PBE predicts that In$_4$Al$_3$GaO$_{12}$ in R3 (remark: doubtful: the cell and its end members may not have kept one structure) has an energy of mixing from InAlO3 and InGaO3 in the R3c structure of 3.926 meV/atom.